* InBi (indium bismuthide) (space group Pmmn, no. 59): vdW-DF-cx D(E) averaged from about 0.2 eV below to about 0.2 eV above EF 0.485 states/eV per atom, mean Fermi speed 9.824 10⁵ m/s
* Cu2MgZnP4O14 (space group C2): B1WC net magnetization 0.09 Bohr magnetons per atom
* Mn5Si3-type Si3Zr5 (space group P63/mcm, no. 193), silver substituting for zirconium (8-fold site), 1 out of 20: r²SCAN+SOC D(E) averaged from about 0.4 eV below to about 0.4 eV above EF 0.520 states/eV per atom
* ordered TaW4.5Mo0.5 (space group P-3m1, no. 164): DFT-HSE06 D(E) averaged from about 0.4 eV below to about 0.4 eV above EF 0.314 states/eV per atom
* Pt2Ni2Cu2Al9 (space group P3m1), neutral Pt vacancy (site 1 of 2), 45-atom cell, from the pure elements: DFT-HSE06 (remark: doubtful: it includes the strain energy of another functional's geometry) ΔEf 3.49 eV
* O5Sr2Y2 (space group C2/m, no. 12): MACE-MPA-0 (machine-learned potential) ΔHf -3.29 eV atom⁻¹
* (10-11) Cr2Mn3V4 surface (space group P-3m1, no. 164), t_film = 12.6 Å: DFT-r2SCAN D(E) averaged from about 0.2 eV below to about 0.2 eV above EF 0.736 states/eV per atom
* (001) GePtZr surface (space group Pnma, no. 62), t_film = 7.7 Å: DFT-HSE06 D(E) averaged from about 0.2 eV below to about 0.2 eV above EF 0.415 states/eV per atom
* Zr3Fe2Ir (space group P4/mmm): PET-OMat-S (machine-learned potential) (remark: without LO-TO splitting) highest phonon wavenumber at q = 0 (without LO–TO splitting) 230 cm⁻¹
* GaIn2Zr (space group I4/mmm, no. 139): PET-OMAD-S (machine-learned potential) ΔHf -0.38 eV atom⁻¹
* cubic double perovskite strontium aluminum niobate, gold substituting for aluminum, 1 out of 4: DFT-PBEsol calculated largest gap near EF 1.030 eV, calculated HOMO-LUMO energy gap ΔEHL 0.000 eV
* Ga3AlBAs5 (space group Cm): DFT-r2SCAN calculated band gap 0.90 eV
* Co3GeNb3Si2 (space group P-6, no. 174): LAK D(E) averaged from about 0.4 eV below to about 0.4 eV above EF 0.659 states/eV per atom, spin polarization near the Fermi level -2.68 %, largest on-site spin moment 1.107 μ_B
* Br3CuRb2 (space group Pnma, no. 62), neutral vacant bromine site (site 2 of 3), vs. pure elements, 48 atoms/cell: DFT-r2SCAN (remark: doubtful: the cell, or its vacuum, may be too small for this result) ΔEf 4.44 eV
* La2GeMoO8 (space group I-4), neutral Ge vacancy, 48-atom cell: DFT-HSE06 calculated largest gap near EF 2.415 eV, calculated HOMO-LUMO energy gap ΔEHL 2.415 eV, total magnetic moment per cell 4 μ_B, largest on-site spin moment 0.819 μ_B
* trirutile-type Bi2MgO6, chromium substituting for magnesium, 1 out of 4: HSEsol (remark: doubtful: the moment doesn't fit the electron count, so bands are partly filled on this k-mesh) calculated largest gap near EF 0.339 eV, calculated HOMO-LUMO energy gap ΔEHL 0.000 eV, total magnetic moment per cell 2.75 μ_B, largest on-site spin moment 2.830 μ_B [experimental value: Bi2MgO6 (P42/mnm): band gap 1.8 eV (approximate, n-type conducting)]